First-principles data

compound & system & theory & remark & shortest bond length Zr-F [Å] & longest bond length Zr-F [Å] & shortest bond length Zr-O [Å] & longest bond length Zr-O [Å] \\
\hline
fluorinated m-ZrO2(-111) at a coverage of 18.0 F atoms nm⁻² & surface Zr atom (bonded to 5 F and 3 O; 1.8 Å below the surface's top heavy atom; one of 3 alike) & r2SCAN+rVV10 & the surface is metastable, as it has a lower form & 1.89 & 2.41 & 2.03 & 2.19 \\